{"formula": "Cd4 S3 Te3 Zn2", "sg": "P3m1, No. 156", "xc": "hybrid DFT (HSE06)", "formation enthalpy [eV atom⁻¹]": -0.66}
{"formula": "strontium tantalum selenide Sr6TaSe8", "sg": "Fm-3m, No. 225", "xc": "LAK", "remark": "doubtful: it includes the strain energy of another functional's geometry", "formation enthalpy [eV atom⁻¹]": -1.91}
{"formula": "CrMnAs2", "sg": "Pmn21", "xc": "hybrid DFT (HSE06)", "remark": "doubtful: it relaxed to a cell whose proportions differ from the given one's by over 8%", "formation enthalpy [eV atom⁻¹]": -0.43}
{"formula": "Al2 B1 N2 Sb1", "sg": "P3m1, No. 156", "xc": "BLYP", "remark": "doubtful: it includes the strain energy of another functional's geometry", "formation enthalpy [eV atom⁻¹]": -0.46}
{"formula": "lithium vanadium oxide Li7VO6", "sg": "R3, No. 146", "xc": "DFT (r2SCAN)", "formation enthalpy [eV atom⁻¹]": -2.25}
{"formula": "Al2 S1 Se1 Te1", "sg": "P1, No. 1", "case": "P1-type order, 62% pairs of dissimilar atoms", "xc": "DFT-PBEsol", "remark": "doubtful: it relaxed to a cell whose proportions differ from the given one's by over 8%", "formation enthalpy [eV atom⁻¹]": -0.71}
{"formula": "C4H10Br2AuN10", "sg": "P-1, No. 2", "xc": "HSE06+D3(BJ)", "formation enthalpy [eV atom⁻¹]": -0.02}
{"formula": "Hg1 Pb1 S3 Se1 Zn2", "sg": "Cm, No. 8", "xc": "DFT (r2SCAN)", "formation enthalpy [eV atom⁻¹]": -0.60}